Calculations on gaseous Rh(NH2)3F3 with ωB97M-V//ωB97X-D3(BJ) (remark: spin-contaminated) yield an energy of the quartet relative to the doublet of 10.3 kJ/mol.